DFT results

Si(111)-(2×2) with adatoms and rest atoms, originally bare, with an adsorbed HF density of 0.7 nm⁻², in-plane supercell area: 1.53 nm2 / r2SCAN+rVV10 (remark: a rebuilt layer, which a real surface needn't reach; from a provisional projection) / mean ICOHP per F–Si bond, added F with 1 Si neighbours -7.87 eV / ICOBI bond index of the F–Si bonds, averaged over added F with Si coordination number 1 0.64